When a slab model of the tetragonal Hf0.5Zr0.5O2 (101) surface (P42/nmc, free-standing, 4 cation layers) (hkl relative to a 3.6 Å × 3.6 Å × 5.2 Å cell, alternating Hf and Zr cation planes, unpassivated) is calculated with one-shot HSE06 on r2SCAN+rVV10 orbitals and geometries (remark: not checked against measurements; the k-mesh can miss a band edge), the ionisation energy (face with the higher vacuum level) is 7.90 eV, the ionisation energy (face with the lower vacuum level) is 7.87 eV, the electron affinity (face with the higher vacuum level) is 2.25 eV, the electron affinity (face with the lower vacuum level) is 2.23 eV and the computed band gap (counting any surface states) is 5.6 eV.

We ran r2SCAN+rVV10 on a slab model of the tetragonal ZrO2 (112) surface (P42/nmc, free-standing, 8 cation layers) (Miller indices refer to a 3.6 × 3.6 × 5.2 Å cell, 1 O per 37 Å² cell on each surface replaced by 2 F each) (remark: the same calculation in HSE06 missed its lab check; it may have no barrier to the lower form; only metastable; the k-mesh can miss a band edge) and found that its ionisation energy (from the bulk band edge, mean of both faces) is 8.79 eV.

When a substrate-free HfO2 film 2 cation layers thick, cut parallel to the (111) plane of the monoclinic P21/c crystal (each face losing 4 O per 49 Å² and gaining 2 F for every O lost) is calculated with one-shot HSE06 on r2SCAN+rVV10 orbitals and geometries (remark: not checked against measurements; it may have no barrier to the lower form; only metastable; the k-mesh can miss a band edge), the ionisation energy (mean of both faces) is 11.17 eV, the electron affinity (mean of both faces) is 4.30 eV and the computed band gap (counting any surface states) is 6.9 eV.

We ran one-shot HSE06 on r2SCAN+rVV10 orbitals and geometries on a slab model of the tetragonal HfO2 (101) surface (P42/nmc, free-standing, 6 cation layers) (orientation given for a 3.6 × 3.6 × 5.2 Å bulk cell, uncapped, barium doping in the outermost cation plane, 1 Ba in place of Hf with 1 oxygen vacancy per 45 Å² cell) (remark: not checked against measurements; the doped film is only metastable; the k-mesh can miss a band edge) and found that its ionisation energy (face near the dopants) is 6.36 eV, its ionisation energy (far face) is 7.64 eV, its electron affinity (face near the dopants) is 0.80 eV, its electron affinity (far face) is 2.08 eV and its computed band gap (counting any surface states) is 5.6 eV.

When a free-standing (100)-oriented anatase TiO2 film (I41/amd, 8 cation layers thick) ((2×1) surface cell of 72 Å², 2 H2O adsorbed per side) is calculated with one-shot HSE06 on r2SCAN+rVV10 orbitals and geometries (remark: this method missed its lab check; sensitive to the arrangement of H; the k-mesh can miss a band edge), the ionisation energy (from the bulk band edge, mean of both faces) is 7.75 eV.